DFT results

## substitutional hydrogen on an oxygen site (H_O) in amorphous InGaZnO4, +1 charge state, H–Zn and H–In bond lengths 1.72 and 1.94 Å, shortest H···O distance 2.50 Å
DFT (r2SCAN) results
remark: a learned potential made the glass; this method's wavenumbers just missed their lab check
highest harmonic vibrational frequency of H: 1280 cm^-1
Bader net charge on hydrogen: -0.45 e